Compound; Space group; System; Functional; Electron work function [eV]
Sr2PdAg; -; (110) film, about 13 Å thick; DFT-LDA; 1.89
Nb5VW4; P4/mmm; (101) surface, 9.4 Å film; r2SCAN meta-GGA; 3.83
NbTi₂Ge₂; P4/mbm, tetragonal; (100) facet, 13.6 Å thick film; BEEF-vdW; 4.32
NiCuTe; F-43m; (110) surface, 8.2 Å film; r2SCAN meta-GGA; 4.78